DFT results

Crystal & Space group & Functional & Remark & Highest-frequency Γ mode without LO–TO splitting [cm-1] \\
\hline
In$_{2}$Sr$_{4}$PN & Amm2 & DFT (PBE) & without LO-TO splitting & 333 \\
MoGeSi & I4mm & PET-OMAD-S (machine-learned potential) & without LO-TO splitting & 344 \\
Zn$_{3}$HgCdS$_{5}$ & R3m & SevenNet-0 (machine-learned potential) & without LO-TO splitting & 303 \\
PtHfSi$_{2}$ & Pmn2$_{1}$ & MACE-MPA-0 (machine-learned potential) & without LO-TO splitting & 295 \\
GaCuSSe & P3m1 & DFT (PBE) & without LO-TO splitting & 268 \\
Sn$_{4}$Pb$_{2}$Se$_{3}$Te$_{3}$ & P2/m & SevenNet-0 (machine-learned potential) & without LO-TO splitting & 150 \\
Sb$_{4}$Se$_{3}$Te$_{3}$ & C2/m & PET-OMAD-S (machine-learned potential) & without LO-TO splitting & 180 \\
RuHfSr$_{2}$O$_{6}$ & I4/m & DFT (PBEsol) & without LO-TO splitting & 814 \\
Zr$_{2}$HfCN$_{2}$ & I4mm & SevenNet-l3i5 (machine-learned potential) & without LO-TO splitting & 560 \\
Cu3In2AlO6 & C2/m & SevenNet-0 (machine-learned potential) & without LO-TO splitting & 687 \\
Zn$_{5}$S$_{2}$Se$_{2}$Te & Imm2 & DFT (PBEsol) & without LO-TO splitting & 306 \\
BiSb$_{3}$Se$_{4}$Te$_{2}$ & Pm & PET-MAD-S 1.6+D3(BJ) (machine-learned potential) & without LO-TO splitting & 202 \\